Calculations on tetragonal Ti8CoPd3 [P4/mmm] (+3% biaxial strain in the (110) plane) with GGA-PBEsol yield a net magnetic moment μ of 0.04 μ_B/atom.
With evGW0@r2SCAN, we obtain for monoclinic C22H12S2 [P21] (+4.5% shear strain between [010] and [100]) (remark: doubtful: the cells may differ in a second way, such as a distortion that only some of them made, so their differences needn't come from the stated change) a calculated min. direct gap of 3.021 eV.
Calculations on monoclinic Ti7Mn2 [C2/m] (+0.8% biaxial strain in the (001) plane) with vdW-DF-C09 yield a density of states N(E) averaged over approximately E_F ± 0.2 eV of 1.048 states/eV per atom.
With vdW-DF-cx, we obtain for HfZrSe2Te2 [Cm] a density of states N(E) averaged over approximately E_F ± 0.2 eV of 0.175 states/eV per atom.
With GGA-PBEsol, we obtain for tetragonal Li2TlAsS4 [I-42m] (+1.5% biaxial strain in the (100) plane) a median optical transition energy of 4.944 eV, a strain-induced change in total energy of 1.139 meV/atom and a mean in-plane stress σ_∥ (positive = tensile) of 0.629 GPa.
With r²SCAN, we obtain for monoclinic CeWO4 [C2/c] (remark: doubtful: it includes the strain energy of another functional's geometry) a heat of formation of -2.88 eV atom⁻¹.
Calculations on tetragonal Ta2W2Ru [I4/mmm] with HSE yield a C33 of 488.4 GPa, a C44 of 123.3 GPa, a ν_H of 0.306, a longitudinal sound velocity v_l (polycrystalline) of 5.174 km s⁻¹, an aggregate shear-wave velocity V_S of 2.737 km s⁻¹ and an elastic Debye temperature θ_D of 360.5 K.
With LDA, we obtain for tetragonal ordered Mg0.5Cd0.5Se [P4/mmm] a C13 of 45.01 GPa, a C33 of 134.9 GPa, a C44 of 34.75 GPa, a ν_H of 0.279, a longitudinal sound velocity v_l (polycrystalline) of 4.629 km s⁻¹ and an aggregate shear-wave velocity V_S of 2.565 km s⁻¹.
With LDA, we obtain for trigonal Ca3Ag2Sn2P4 [P-3m1] a density of states N(E) averaged over approximately E_F ± 0.4 eV of 0.141 states/eV per atom.
With optB88-vdW, we obtain for Ag2SnBi [P3m1] (remark: doubtful: it includes the strain energy of another functional's geometry) a heat of formation of 0.13 eV atom⁻¹.
Calculations on orthorhombic SiS2 [Ibam] (+1% uniaxial strain along [001]) with MACE-MPA-0+D3(BJ) (machine-learned potential) yield a strain-induced change in total energy of 0.891 meV/atom and an applied uniaxial stress (σ > 0 for tension) of 1.175 GPa.
Calculations on hexagonal RbCaLuF6 [P-6] with WC yield a heat of formation of -3.88 eV atom⁻¹.
Calculations on tetragonal B2Al4P3Sb3 [P-4m2] with LAK (remark: doubtful: it includes the strain energy of another functional's geometry) yield a heat of formation of -0.04 eV atom⁻¹.
With optB88-vdW, we obtain for orthorhombic VMnIrRh [Pmmm] (+4.5% biaxial strain in the (001) plane, other dimensions held) (remark: doubtful) a density of states N(E) averaged over approximately E_F ± 0.2 eV of 1.011 states/eV per atom, a Fermi velocity averaged over the Fermi surface of 3.632 10⁵ m/s, a spin polarization near the Fermi level of -31.46 % and a maximum spin magnetic moment on a single atom of 2.653 Bohr magnetons.
Calculations on Pb2SnSiAs4 [I-4] with PET-MAD-S 1.6 (machine-learned potential) yield a C11 of 86.44 GPa, a C12 of 54.40 GPa, a C13 of 33.80 GPa, a C33 of 28.10 GPa and a C44 of 13.41 GPa.
Calculations on A15 V3Au [Pm-3n] (-0.75% biaxial strain in the (111) plane) with MS-PBEl yield a calculated band gap E_g of 0.00 eV. When unstrained V3Au (A15, Pm-3n) is measured, the band gap is 0 eV (a metal, no gap).